Within r2SCAN+D4, ordered W0.5Mo0.5Se2 in Pmma, No. 51 is found to have a formation energy of -0.69 eV per atom. Within r2SCAN+rVV10, Rb2MnCl4 in I4/mmm is found to have an electron effective mass of 8.09 electron masses. CsSrBiO3 in P-3m1, No. 164 was studied in DD-r2SCANH with spin-orbit coupling, where its calculated band gap equals 5.15 eV. Within PBEsol, harmonic, LiPtH2 in P4/mmm, No. 123 (element: H) is found to have a root-mean-square displacement of H along one axis at 298 K by PBEsol of 0.185 Å.